Calculations on AlB₂N₂P (No. 156) with PBEsol yield a formation energy from the elements of -0.69 eV/atom.
With PET-OMAD-S (machine-learned potential), we obtain for ZnSe (P63/mmc) a formation energy from the elements of -0.40 eV/atom. Experiment gives ZnSe (F-43m) a formation enthalpy of -163 kJ/mol.
With r2SCAN, we obtain for COTi₂ (No. 166) a formation energy from the elements of -1.99 eV/atom.
With PBE+SOC, we obtain for Ba₂CaN₂ (No. 139) (remark: doubtful: it includes the strain energy of another functional's geometry) a formation energy from the elements of -0.53 eV/atom.